* (010) Au3(NO2)4(NO3)16As surface (space group P-1, No. 2): r2SCAN+rVV10 (remark: perhaps lowered by a distortion) surface energy 0.25 J/m2
* (001) Ba2In surface (space group Pnma, No. 62): DFT (r2SCAN) surface energy 0.42 J/m2
* (110) defect chalcopyrite zinc gallium telluride surface (space group I-4, No. 82): DFT (r2SCAN) (remark: may be polar) surface energy 0.43 J/m2
* (12-1) LaBi15O24 surface (space group P1, No. 1): DFT (r2SCAN) surface energy 0.25 J/m2
* (102) Cu3AsS4 surface (space group I-42m, No. 121): DFT (r2SCAN) surface energy 0.35 J/m2
* (001) LiAl2Te3I surface (space group Cm, No. 8): r2SCAN+rVV10 (remark: may be polar) surface energy 0.36 J/m2
* bismuth(III) oxide (Bi2O3) (space group P-42_1c, No. 114), (001) surface: DFT (r2SCAN) surface energy 0.39 J/m2
* SrSi4O9 (space group P321), (11-21) surface: DFT (r2SCAN) surface energy 1.11 J/m2
* (11-20) PrPt3Cu2 surface (space group P6/mmm, No. 191): DFT (r2SCAN) surface energy 1.63 J/m2
* (110) Cu2AuAsTe4 surface (space group I-42m, No. 121): r2SCAN+rVV10 surface energy 0.39 J/m2
* InNb3O9 (space group P21/m), (001) surface: DFT (r2SCAN) surface energy 0.98 J/m2
* (111) BaAu4Sn12 surface (space group Im-3, No. 204): DFT (r2SCAN) surface energy 0.73 J/m2
* (031) V2RuGe surface (space group Ama2, No. 40): DFT (r2SCAN) surface energy 2.41 J/m2
* BGGS (BaGa2GeS6) (space group P1, No. 1), (001) surface: DFT (r2SCAN) (remark: may be polar) surface energy 0.55 J/m2
* (1-20) Ca35PtN12Te18 surface (space group P1, No. 1): r2SCAN+rVV10 surface energy 0.74 J/m2
* (116) Pd5GaAl2 surface (space group I4/mmm, No. 139): DFT (r2SCAN) surface energy 1.38 J/m2